Calculated properties

When rhombohedral Al₈C₃N₄ in R3m is calculated with r²SCAN, the modulus of rigidity (G) is 125 GPa and the elastic modulus is 307 GPa.

When cubic InNi₄Sm in F4̄3m is calculated with r²SCAN, the modulus of rigidity (G) is 53 GPa and the elastic modulus is 142 GPa.

When rhombohedral Mg₂Pb₃Se₅ in R3̄m is calculated with r²SCAN+rVV10, the modulus of rigidity (G) is 31 GPa and the elastic modulus is 79 GPa.

When tetragonal Al₂ZnRu₃Ti₆ in I4/mmm is calculated with r²SCAN, the modulus of rigidity (G) is 45 GPa and the elastic modulus is 124 GPa.

When Sr8Bi3SbTe2 in Pm is calculated with r²SCAN+rVV10, the modulus of rigidity (G) is 15 GPa and the elastic modulus is 39 GPa.

We ran r²SCAN+rVV10 on monoclinic GeSi₁₉C₂₀ in Pm and found that its modulus of rigidity (G) is 199 GPa and its elastic modulus is 462 GPa.

We ran r²SCAN+U on Y2Cu2O5 in Pnma and found that its modulus of rigidity (G) is 53 GPa and its elastic modulus is 137 GPa.

When hexagonal MoWB₈ in P6̄m2 is calculated with r²SCAN, the modulus of rigidity (G) is 227 GPa and the elastic modulus is 544 GPa.

We ran r²SCAN on Th2SiO6 in C2/c and found that its modulus of rigidity (G) is 54 GPa and its elastic modulus is 148 GPa.

We ran r²SCAN on CrRuB8 in P21/c and found that its modulus of rigidity (G) is 226 GPa and its elastic modulus is 528 GPa.

We ran r²SCAN on orthorhombic Au₃MgBa₂ in Pmmn and found that its modulus of rigidity (G) is 14 GPa and its elastic modulus is 38 GPa.

When rhombohedral Sc₂TeSe in R3m is calculated with r²SCAN, the modulus of rigidity (G) is 47 GPa and the elastic modulus is 117 GPa.